Computed values

Within r2SCAN, Lu4Al2O9 (space group P21/c) is found to have an energy of formation of -3.66 eV/atom.

Pr₃Si₆N₁₁ (space group P4bm) was studied in r2SCAN, where its energy of formation equals -1.49 eV/atom.

Within r2SCAN, La₂Pd₄Ge₃As (space group P4̄m2) is found to have an energy of formation of -0.90 eV/atom.

La5TaN6 (space group C2/m) was studied in r2SCAN, where its energy of formation equals -1.49 eV/atom.

Within r2SCAN, Zr₁₀Ge₆C (space group P3̄1m) is found to have an energy of formation of -0.94 eV/atom.

Within r2SCAN, La3Cu2Sn4 (space group C2/m) is found to have an energy of formation of -0.69 eV/atom.

C₃₀H₂₈B₂N₂O₄ (space group P1̄) was studied in r²SCAN+rVV10, where its energy of formation equals -0.20 eV/atom.

NiIrPt2 (space group Cmmm) was studied in r2SCAN, where its energy of formation equals -0.05 eV/atom.

CsK₂BS₃ (space group Pmmn) was studied in r²SCAN+rVV10, where its energy of formation equals -1.21 eV/atom.

Y3NiAl3Ge2 (space group P-62m) was studied in r2SCAN, where its energy of formation equals -0.81 eV/atom.

Y₄Pd₂Cu (space group R3̄m) was studied in r2SCAN, where its energy of formation equals -0.53 eV/atom.

Within r2SCAN, KMn(CN)₃ (space group P2₁/c) is found to have an energy of formation of -0.20 eV/atom.

Within r2SCAN, Ca₃MgGa (space group Pm3̄m) is found to have an energy of formation of -0.21 eV/atom.

Within r2SCAN, Co₂NiAl (space group I4̄m2) is found to have an energy of formation of -0.25 eV/atom.

Sc₃TiIn₄ (space group P4/mmm) was studied in r2SCAN, where its energy of formation equals -0.47 eV/atom.

Within r2SCAN, Rb₃K₄AgF₈ (space group C2/m) is found to have an energy of formation of -2.66 eV/atom.

Within r2SCAN, Ba₂Au₄Ga₃Sn (space group P4̄m2) is found to have an energy of formation of -0.63 eV/atom.

Within r2SCAN, YPt3Al9 (space group R32) is found to have an energy of formation of -0.89 eV/atom.

La₃AgIn₁₂ (space group P4/mmm) was studied in r2SCAN, where its energy of formation equals -0.43 eV/atom.

NaLi₂Sb (space group Fm3̄m) was studied in r2SCAN, where its energy of formation equals -0.70 eV/atom.

Within r2SCAN, La₃FeAu (space group C2/m) is found to have an energy of formation of -0.26 eV/atom.

YMgAl₃ (space group Cmcm) was studied in r2SCAN, where its energy of formation equals -0.29 eV/atom.

CuSnSbS₄ (space group Imma) was studied in r2SCAN, where its energy of formation equals -0.34 eV/atom.

Within r²SCAN+rVV10, Fr4HfTe4 (space group I-42m) is found to have an energy of formation of -1.20 eV/atom.